{"compound": "HfO2", "space_group": "Pca21", "system": "(010) surface, 5.1 Å thin film", "method": "DFT (PBE)", "surface energy [J/m2]": 1.58}
{"compound": "PbSnTe2", "space_group": "P4/mmm", "system": "(110) surface, 9.7 Å thin film", "method": "PET-OMAD-S (machine-learned potential)", "surface energy [J/m2]": 0.25}
{"compound": "4H-ZnSe", "system": "(10-10) surface, 10.3 Å thin film", "expt.": "ZnSe (F-43m): surface energy = 0.6 J/m² ((110) face, fracture energy, fracture experiments)", "method": "r2SCAN meta-GGA", "surface energy [J/m2]": 0.50}
{"compound": "YAl2N3", "space_group": "P-3m1", "system": "(10-10) surface, 8.1 Å thin film", "method": "r2SCAN meta-GGA", "remark": "doubtful: it includes the strain energy of another functional's geometry", "surface energy [J/m2]": 2.72}
{"compound": "AuAg", "space_group": "P-6m2", "system": "(11-20) surface, 10.2 Å film", "method": "EAM (force field)", "surface energy [J/m2]": 1.12}
{"compound": "SnS2", "space_group": "I-42d", "system": "(110) surface, 12.2 Å thin film", "method": "MACE-MPA-0 (machine-learned potential)", "surface energy [J/m2]": 0.42}
{"compound": "ordered Zr0.5Ti0.5Si2", "space_group": "Amm2", "system": "(010) surface, 7.1 Å thin film", "method": "SevenNet-0 (machine-learned potential)", "surface energy [J/m2]": 1.60}
{"compound": "Ag2CoSn", "space_group": "F-43m", "system": "(110) surface, 6.7 Å thin film", "method": "DFT (PBEsol)", "surface energy [J/m2]": 0.99}